Computed values

Within rigid-ion Morse (force field), Ruddlesden-Popper Ba2SnO4 [I4/mmm] (-2.4% biaxial strain in the (001) plane) is found to have a lowest optical phonon at the zone centre (negative if imaginary) of 89.20 cm⁻¹.
Sb4P3Cl3 [Cm] was studied in DFT (PBE), where its volume equals 29.7 Å³ per atom.